Task: estimate the HSE06 result for interstitial Nb in diamond cubic Si (space group Fd-3m) (in its lowest form at each charge).
Answer: elastic dipole P at charge +2, Fermi level at the valence band maximum, with Pij = P δij (positive for expansion of the host) 7.4 eV